Simulation summary

1. monoclinic Pb₅GeTe₆ [No. 12]: DFT-PBEsol (remark: doubtful) electron effective mass 0.12 m₀
2. Li2ScAlO4 [I-42m]: mBJ electron effective mass 3.40 m₀
3. monoclinic LuScTa₂O₈ [No. 5]: LMBJ (remark: doubtful) electron effective mass 2.15 m₀
4. rhombohedral SnB₂TiSe₆ [No. 148]: DFT-PBEsol (remark: doubtful: the gap is so narrow that the bands may be inverted) electron effective mass 0.29 m₀
5. Ba3MoO6 [C2/m]: DFT-r2SCAN electron effective mass 0.88 m₀
6. monoclinic ordered In₀.₅Ga₀.₅VO₄ [No. 12]: WC electron effective mass 2.68 m₀
7. orthorhombic ordered Hg₀.₂₅Cd₀.₇₅Se₀.₅Te₀.₅ [No. 35]: PBEsol+D3 electron effective mass 0.05 m₀
8. hexagonal PCl₃ [No. 173]: DFT (LDA) (remark: doubtful) electron effective mass 1.58 m₀
9. LiCuSc2Te4 [I-42m]: HSE12 electron effective mass 1.04 m₀
10. rhombohedral LuAl₂Ga₂N₅ [No. 160]: MGGAC electron effective mass 0.27 m₀
11. orthorhombic ordered Mg₀.₂₅Zn₀.₇₅S₀.₂₅Te₀.₇₅ [No. 25]: DFT-r2SCAN electron effective mass 0.17 m₀
12. monoclinic Sr₂HfZr₂O₈ [No. 12]: rVV10 electron effective mass 1.60 m₀